r²SCAN+rVV10 gives monoclinic cadmium pyrophosphate (Cd₂P₂O₇) [No. 12] a net magnetic moment of 0.00 μB per atom.
r²SCAN+rVV10 predicts that the (0001) facet of trigonal BaPtRaRb [No. 156] has a surface energy of 0.18 J/m².
VASP (PBE) gives Ca in GaN a level above the valence edge of 0.3835 eV, a barrier to hole capture of 0.0500 eV, a DLTS peak temperature of 171 K and a radiative electron capture coefficient of 1.55 10⁻¹³ cm³/s.
r²SCAN predicts that rhombohedral O₆UW [No. 148] has a volume of 14.9 Å³ per atom.
r²SCAN gives Rh4Al3Ge [Im-3m] (remark: the magnetic order is undecided) a net magnetic moment of 0.10 μB per atom.
G0W0 from r²SCAN (with r²SCAN's spin-orbit coupling added) gives KSbO2 [C2/c] a computed least direct gap by G0W0 with spin-orbit coupling of 3.77 eV and a computed excess of the least direct gap over the band gap by G0W0 with spin-orbit coupling of 0.00 eV.
r²SCAN predicts that rhombohedral Al₂GaO₆Rh [No. 148] has a net magnetic moment of 0.00 μB per atom.
r²SCAN+rVV10 gives monoclinic NbO₄Tl [No. 13] a formation energy of -2.09 eV per atom.
r²SCAN predicts that trigonal Al₆LaNdTh [No. 164] has a density of 5.71 g/cm³, an energy above competing phases of 25 meV/atom and a states at Fermi level of 0.50 per eV per atom.
HSE06 gives monoclinic MgO₈Sb₂Zr [No. 3] a computed band gap of 4.68 eV.
DD-r²SCANH with spin-orbit coupling predicts that rhombohedral AlF₆Rh [No. 148] has a computed band gap of 7.21 eV.
r²SCAN+rVV10 predicts that PbYCuS3 [Pnma] has a computed band gap of 1.85 eV.